Computed values

- Co-Os-Al compound CoOs3Al4 in No. 229: PET-OMAD-S (machine-learned potential) K0 223 GPa
- AlBNP in No. 156, +2.4% equibiaxial strain in (0001), other strain components zero: PBEsol avg. NN distance rNN 1.788 angstrom, shortest B nearest-neighbour distance 1.600 angstrom, longest B–X distance (X = first-shell neighbor) 1.600 angstrom